Computed values

vacant O site near the interface of orthorhombic-phase HfO2(100) on amorphous SiO2, 1.8 Å into the orthorhombic HfO2 from interface 1, total charge 0, reaction: the O vacancy + H2 → 2 H on its cations
functional: r2SCAN+rVV10
remark: one path at one site in one model; an end point may not be fully relaxed; more than one step, with one saddle converged; not checked against measurements
energy of the transition state relative to the neutral site alone and H2 in the gas: 0.32 eV

amorphous phase of In-Ga-Zn-O with 4:1:1 cation stoichiometry, In atom (with a share of the trapped electrons; neighbours O at 2.11, 2.16, 2.36, 2.38 and 2.50 Å; nearest metal In at 2.90 Å; 2.1 Å from the defect) at an O vacancy (charge 0; the missing O was bonded to 3 In; nearest metals In at 1.7 Å, In at 2.1 Å, In at 2.5 Å, In at 3.1 Å and In at 3.1 Å)
functional: r2SCAN
remark: not checked against measurements; a learned potential made the glass; it may ionize in a larger cell; with the core hole its sign may differ
initial-state In 1s binding-energy shift (relative to its element's mean in the defect-free film): 0.49 eV
initial-state In 1s binding-energy shift (relative to the same atom without the defect): 0.43 eV